{"formula": "surface reaction SiCl3CH3(a) → CH3(a) + SiCl3(a) on NiSi(010) terminated by both Ni and Si atoms (cell with b < a < c)", "xc": "harmonic transition-state theory on optB88-vdW//rev-vdW-DF2", "remark": "the same calculation in rev-vdW-DF2 missed its lab check on barriers; a lower path, on which other bonds change too, may exist; only an estimate, as no saddle converged", "log10 of the forward rate constant in s⁻¹ (200 °C)": -5.2, "log10 of the forward rate constant in s⁻¹ (300 °C)": -2.1, "log10 of the forward rate constant in s⁻¹ (400 °C)": 0.0, "log10 of the backward rate constant in s⁻¹ (300 °C, per site at unit coverages)": -8.9, "log10 of the reaction probability per collision from the gas (300 °C)": -13.9}
{"formula": "oxygen vacancy with H added, close to the interface between Al2O3 and 4H-SiC(0001)", "case": "0.8 Å into the amorphous Al2O3 from interface 1, the Si face, (0001), of 4H-SiC against Al2O3", "xc": "HISS", "remark": "one site in one model; includes a wider rearrangement of the stack; not checked against measurements", "passivation reaction energy (negative if exothermic) exchanging atoms with H2 molecules (Fermi level at mid-gap of 4H-SiC) [eV]": -1.24}
{"formula": "diamond cubic Si", "sg": "Fd-3m", "case": "Se_Si-Ge_Si complex, charge +1, spin 1/2, about C3v symmetry, nucleus: Si with 4 Si at 2.35 to 2.36 Å, 5.78 Å from the atom with the most spin, mean of 3 alike", "xc": "DD-PBE0 on HSE06 geometries", "remark": "probably depends on the cell's size; the isotropic part lacks core polarization", "isotropic ²⁹Si hyperfine coupling a [MHz]": -16.0, "axial ²⁹Si hyperfine coupling b (A∥ = a + 2b) [MHz]": -0.53}
{"formula": "amorphous In-Zn oxide (In:Zn = 2:1)", "case": "In atom (bonded to 5 O; 3.99 Å from the defect) at an O vacancy with one H 3.8 Å away (charge -1; as H on metal; the missing O was bonded to 3 In and 1 Zn; the metals nearest to the vacant site are Zn at 1.8 Å, In at 1.8 Å, In at 2.2 Å, Zn at 2.9 Å and In at 3.2 Å)", "xc": "HSE06 on r2SCAN geometries", "remark": "such values missed their lab check, which had only other elements; a learned potential made the glass; it may ionize in a larger cell; metals trap two of the electrons, and in HSE06 such forms are almost never as stable as charge +1", "quadrupole coupling C_Q of ¹¹⁵In [MHz]": -154}
{"formula": "amorphous ternary oxide containing indium and zinc in a mole ratio of 1 to 2", "case": "O atom (bonded to 2 In and 2 Zn; 2.72 Å from the defect) at an O vacancy with one H 3.9 Å away (charge -1; as H on metal; the missing O was bonded to 1 In and 3 Zn; the metals nearest to the vacant site are In at 1.7 Å, Zn at 1.8 Å, In at 2.4 Å, In at 2.5 Å and Zn at 3.2 Å)", "xc": "HSE06 on r2SCAN geometries", "remark": "such values missed their lab check; a learned potential made the glass; it may ionize in a larger cell; metals trap two of the electrons, and in HSE06 such forms are almost never as stable as charge +1; includes a lasting rearrangement of the glass", "quadrupole coupling C_Q of ¹⁷O [MHz]": 2.57}
{"formula": "HfZrO4", "sg": "Pc", "case": "C on O's site next to C on O's site, polar orthorhombic phase, Hf and Zr in alternate (001) planes, charge +4, at a 4-fold site of O, C1 symmetry, atom: the other of the defect's two C, with 1 C, 2 O, 2 Zr and 2 Hf as neighbours", "xc": "DFT-r2SCAN", "remark": "the structure may be metastable in r2SCAN", "single-atom (Einstein) wavenumber (stiffest axis, with all other atoms held) [cm-1]": 1210, "single-atom (Einstein) wavenumber (middle axis, with all other atoms held) [cm-1]": 953, "single-atom (Einstein) wavenumber (softest axis, with all other atoms held) [cm-1]": 652}
{"formula": "gallium aluminum phosphide (Ga3AlP4)", "sg": "P-43m", "case": "Fe_Ga center, an ordered alloy", "xc": "DFT-HSE06", "distance from the Fe atom to its nearest neighbour, P (charge 0) [Å]": 2.36, "displacement of the Fe atom from the lattice site (charge 0) [Å]": 0.00, "distance from the Fe atom to its nearest neighbour, P (charge -1) [Å]": 2.37, "displacement of the Fe atom from the lattice site (charge -1) [Å]": 0.00}
{"formula": "metathesis reaction ZrCl4 + GeH4 → ZrHCl3 + GeH3Cl in the gas phase", "xc": "CCSD(T)//ωB97X-D3(BJ)", "remark": "not checked against measurements; its basis overbinds saddles with such heavy atoms, so the barrier is probably too low", "activation enthalpy at 298 K (from separated reactants, singlet path) [kJ/mol]": 141.4}
{"formula": "cubic diamond (C)", "case": "Mg_C-Be_C complex, charge -1, spin 1/2, about Cs symmetry, nucleus: C with 4 C at 1.53 to 1.55 Å, 2.38 Å from the atom with the most spin, mean of 2 alike", "xc": "DD-PBE0 on HSE06 geometries", "isotropic ¹³C hyperfine coupling a [MHz]": 25.8, "axial ¹³C hyperfine coupling b (A∥ = a + 2b) [MHz]": 4.56, "net spin on the atom (in its Voronoi cell) [electrons]": 0.034}
{"formula": "adsorbed Al(C2H5)3 splitting into adsorbed Al(C2H5)2 and adsorbed C2H5 on the Al-terminated (110) facet of Al3Ta, precovered with 5.0 C2H5 nm⁻²", "case": "1.4 nm² cell", "xc": "harmonic transition-state theory on rev-vdW-DF2", "remark": "this method missed its lab check on clean surfaces' barriers; the layer rearranges into a higher form than its reference, and a lower one may exist; no saddle, and the path may rise further; may be too fast, as any rise to the separated fragments isn't counted", "log10 of the reaction probability per collision from the gas (300 °C, if the layer doesn't block it)": -21.4}
{"formula": "rock-salt MgO", "case": "N_O-Al_Mg complex, charge +1, spin 1/2, about C2v symmetry, nucleus: O with 6 Mg at 2.10 to 2.14 Å, 2.93 Å from the atom with the most spin, mean of 2 alike", "xc": "r2SCAN on HSE06 geometries", "remark": "in a test radical the isotropic part was over 25% off the all-electron value", "isotropic ¹⁷O hyperfine coupling a [MHz]": -13.2, "axial ¹⁷O hyperfine coupling b (A∥ = a + 2b) [MHz]": -8.75}
{"formula": "fluorinated β-Ga2O3(010), with 11.6 F per nm²", "case": "ligand transfer F* + B(OCH3)3 → OCH3* + BF(OCH3)2, which hands OCH3 to a top Ga atom (originally bonded to 3 F and 2 O), 1.37 nm² cell", "xc": "r2SCAN+rVV10", "remark": "the surface is metastable, as it has a lower form", "zero-point correction to the adsorption energy before reaction [eV]": 0, "zero-point correction to the reaction energy (from the separated reactants to the separated products) [eV]": 0.01}
{"formula": "amorphous In-Ga-Zn oxide (In:Ga:Zn = 5:1:6)", "case": "Zn atom (bonded to 3 O and 1 H; to 4 O without the defect; 1.74 Å from the defect) at an O vacancy holding one H (charge +1; as H on metal; the missing O was bonded to 1 In and 2 Zn; nearest metals Zn at 1.9 Å, Zn at 2.0 Å, In at 2.3 Å, Zn at 2.8 Å and Zn at 3.1 Å)", "xc": "HSE06 on r2SCAN geometries", "remark": "such values missed their lab check; a learned potential made the glass; includes a lasting rearrangement of the glass", "quadrupole coupling C_Q of ⁶⁷Zn [MHz]": -28.1}
{"formula": "a Ge dangling bond (backed by two O and one Ge) near the interface of GeO2 on Ge(001) (model 2)", "case": "1.1 Å into the amorphous GeO2 from interface 1, total charge 0, reaction: Ge• + HCl → Ge-Cl + H", "xc": "RPBE", "remark": "one path at one site in one model; the released atom ends up bonded, not free; may include a change elsewhere in the stack; the start is hardly a minimum; not checked against measurements", "forward barrier [eV]": 0.00}
{"formula": "Si0.5Ge0.5(100)-p(2×2) buckled dimers + 1.6 Cl/nm² (adsorbed on the bare surface)", "case": "1.23 nm² cell", "xc": "r2SCAN+rVV10", "remark": "from a provisional projection; one random arrangement of the alloy", "mean Cl-Si ICOHP (added Cl bonded to 1 Si) [eV]": -6.85, "mean Cl-Si bond order ICOBI (added Cl bonded to 1 Si)": 0.87}
{"formula": "lanthanum and phosphorus co-doped HfO2, antipolar orthorhombic phase (Pbca), at 3.12% and 3.12% of cation sites, respectively", "case": "stress-free, one quasi-random Hf30LaPO64 cell", "xc": "r2SCAN+rVV10", "effective coordination number of O": 3.2, "mean bond length of O [Å]": 2.095}
{"formula": "aq. reaction producing CH3COOH + SiH(OH)2(SiH3) from CH3C(O)OOH + SiH2(OH)(SiH3)", "case": "undissociated molecules at 1 mol/L in pure water, no explicit solvent", "xc": "LC-ωPBE-D3(BJ)/SMD//B3LYP-D4", "remark": "checked against only a few measurements", "Gibbs energy of reaction at 25 °C [kJ/mol]": -440.6}
{"formula": "the aqueous cleavage of the Si-O bond of Si(CH3)F2-OSiH3 (a cluster model of a low-k organosilicate) by acid hydrolysis with H3O⁺", "case": "3 further explicit waters, etchant at 1 mol/L, a second alternative to the lowest path found, associative path", "xc": "DLPNO-CCSD(T)/CBS//B3LYP-D4 plus ωB97M-V/SMD solvation", "remark": "this method missed its lab check; probably too high, as the hydronium must stay beside the bond", "Gibbs energy barrier at 25 °C (largest rise from the reactants or any minimum reached first) [kJ/mol]": 110.6}
{"formula": "Zn at the Cu(111)/α-quartz SiO2(0001) coincidence interface with O-terminated SiO2", "case": "one solute atom per 0.66 nm², matched at 4:1 surface cells, rotated by 0°, SiO2 strained by 2.8% and 2.8%", "xc": "DFT-r2SCAN", "remark": "not checked against measurements; an idealized interface, with no sites tried inside the SiO2", "segregation energy from a substitutional site in bulk Cu (negative if bound) (most stable site) [eV]": -0.42}
{"formula": "amorphous ternary oxide containing indium and gallium in a mole ratio of 3 to 1", "case": "18 Ga atoms, defect-free, quenched sample 6", "xc": "DFT-r2SCAN", "remark": "such values missed their lab check; a learned potential made the glass", "mean size of the quadrupole coupling C_Q of ⁷¹Ga (over all) [MHz]": 15.2, "mean size of the quadrupole coupling C_Q of ⁷¹Ga (over the 10 bonded to 4 O) [MHz]": 15.7, "mean size of the quadrupole coupling C_Q of ⁷¹Ga (over the 6 bonded to 5 O) [MHz]": 15.1}
{"formula": "bilayer of H-WSTe (Te-W-S from the bottom) on H-WSTe (S-W-Te from the bottom) midway between AbA BaB and AbA CbC stacking", "case": "sites lettered from the bottom, anions in capitals", "xc": "DFT (LDA)", "remark": "not checked against measurements", "energy relative to AbA BaB stacking [meV per unit cell]": 52.26, "interlayer spacing between the facing atomic planes [Å]": 3.695}
{"formula": "reaction intermediate for cleavage of the Ga–O bond in GaCl2(H2O)-OGa(OH)2(H2O) (Ga2O3 cluster model) by H3PO4 in aqueous solution", "case": "3 further explicit waters, etchant at 1 mol/L, a path on which the metal first binds the new group; at this point: with the bond whole and a new group other than water on the metal", "xc": "B3LYP-D4/C-PCM", "remark": "a structure keeps a stray imaginary mode", "Ga-O distance (bond to the leaving group) [Å]": 1.885}
{"formula": "Ti", "sg": "P63/mmc", "case": "free-standing 0.59 nm diameter [10-10] nanowire, 8 atoms per repeat", "xc": "RPBE on rescaled r2SCAN geometries", "remark": "partly reconstructed from the ideal cut", "density of states at the Fermi level [states/(eV atom)]": 0.676}
{"formula": "bare (110) surface of In0.5Ga0.5As", "case": "etch step *AsH2 + *AsH → *As + AsH3(g) (AsH3 forming from AsH2 and a neighbouring AsH; once the site has reacted with 3 HBr), 1.46 nm² cell", "xc": "r2SCAN+rVV10", "remark": "not checked against measurements; a higher saddle may lie on the way; the alloy is an ordered stand-in; the initial surface may have a lower form", "activation barrier [eV]": 1.85}
{"formula": "wurtzite ZnO with Sc on 12.5% of the cation sites and compensating vacancies on 6.25% of the cation sites", "case": "stress-free, one quasi-random Zn39Sc6O48 cell", "xc": "r2SCAN+rVV10", "volume per cation site [Å³]": 23.66, "c/a ratio": 1.554, "mean internal parameter u": 0.4047}
{"formula": "TiCpCl3 adsorbed on Si-terminated C54-TiSi2(111) precovered with 17.6 Ti per nm²", "case": "1.36 nm² cell", "xc": "rev-vdW-DF2", "remark": "the program warned about an electronic state; an adsorbed state may be short-lived; it may split as it lands", "shortest bond from adsorbate Ti to surface Ti [Å]": 2.78, "shortest bond from adsorbate C to surface Ti [Å]": 2.40, "shortest bond from adsorbate Cl to surface Ti [Å]": 2.39, "longest Ti-C bond length within the adsorbate [Å]": 2.44, "longest C-C bond length within the adsorbate [Å]": 1.44, "longest Ti-Cl bond length within the adsorbate [Å]": 2.72}
{"formula": "α-cristobalite SiO2(101) with 4.9 single silanols per nm²", "case": "etch step (*O)SiCl3 + HF(g) → *OH + SiCl3F(g) (HF breaking the last Si-O back bond; once the site has reacted with 2 HCl), 1.63 nm² cell", "xc": "HSE06-D3(BJ)//r2SCAN+rVV10 with a ωB97M-V cluster correction", "remark": "r2SCAN+rVV10 missed its lab check on barriers", "activation barrier (from the adsorbed state) [eV]": 1.72, "transition-state energy (relative to the separated reactants) [eV]": 1.11, "reverse barrier (from the adsorbed products) [eV]": 1.36}
{"formula": "substitutional Sb on the Ti site in amorphous TiSi", "case": "mean over sites", "xc": "PBEsol on r2SCAN geometries", "remark": "not checked against measurements; a learned potential made the glass; some hops differ from the host atom's; sites were chosen for an easy hop of the host's atom", "binding energy to a neighbouring Ti vacancy (positive if they attract) [eV]": -0.09}
{"formula": "hexagonal La2O3", "sg": "P-3m1", "case": "Be on La's site", "xc": "DFT-HSE06", "distance from the Be atom to its nearest neighbour, O (charge -1) [Å]": 1.59, "displacement of the Be atom from the lattice site (charge -1) [Å]": 1.18}
{"formula": "reaction Ir(hfac)(CO)2* + O* → Ir(hfac)(CO)* + CO2* on Ir(211)", "case": "hfac: hexafluoroacetylacetonate", "xc": "RPBE//rev-vdW-DF2", "remark": "this method puts whole depositions too far uphill", "reaction energy (each species adsorbed separately) [eV]": 0.50}
{"formula": "amorphous ternary oxide containing indium and gallium in a mole ratio of 1 to 1", "case": "O atom (neighbours Ga at 1.84 Å (which has 4 O), Ga at 1.84 Å (3 O), Ga at 2.06 Å (6 O); 3.72 Å from the defect) at an O vacancy holding one H (charge 0; as H on metal; the missing O was bonded to 1 In and 2 Ga; nearest metals Ga at 2.0 Å, Ga at 2.3 Å, In at 2.4 Å, In at 2.7 Å and In at 3.5 Å)", "xc": "DFT-r2SCAN", "remark": "not checked against measurements; a learned potential made the glass; this form is never the stable one in HSE06", "isotropic ¹⁷O hyperfine coupling [MHz]": -43.3, "principal ¹⁷O hyperfine value (smallest in size) [MHz]": -27.6, "principal ¹⁷O hyperfine value (middle in size) [MHz]": -27.9, "principal ¹⁷O hyperfine value (largest in size) [MHz]": -74.4}
{"formula": "reaction dmap* → CH3N(CH3)CH2C(CH3)O* + H* on Al/Cu-terminated η2-CuAl(001) (axes b < c < a)", "case": "dmap: 1-dimethylamino-2-propoxide", "xc": "optB88-vdW//rev-vdW-DF2", "remark": "the same calculation in rev-vdW-DF2 missed its lab check", "activation barrier from the adsorbed reactant [eV]": 1.62}